Simulation summary

According to HSE, MgSiAsP [#9] has a ΔHf of -0.45 eV/atom.

At the r²SCAN level, ZrTi4N6 [Cmcm] shows a ΔHf of -1.83 eV/atom.

At the r2SCAN+rVV10 level, SrAg5 [#191] shows a ΔHf of -0.16 eV/atom.

According to r²SCAN, Ta8Zn [I4/mmm] has a ΔHf of 0.01 eV/atom.

At the r2SCANh level, Ca8Zn7SnO16 [#1] (spin-restricted) shows a ΔHf of -2.32 eV/atom.

At the r2SCAN+rVV10 level, Ac2TeSe [#166] shows a ΔHf of -1.97 eV/atom.

According to r²SCAN, Cu24Al7Pb [#44] has a ΔHf of -0.13 eV/atom.

At the HSEsol level, Ag8Al7HfTe16 [I-4] shows a ΔHf of -0.44 eV/atom.

At the r²SCAN level, Ga10Ge2O19 [#36] shows a ΔHf of -1.98 eV/atom.

According to r²SCAN, Ta4MoAs4 [I4/m] has a ΔHf of -0.58 eV/atom.

At the r²SCAN level, Mg3Pd3Au2 [#47] shows a ΔHf of -0.62 eV/atom.

According to r2SCAN+U, RbFeBP2O8(OH) [#14] has a ΔHf of -2.33 eV/atom.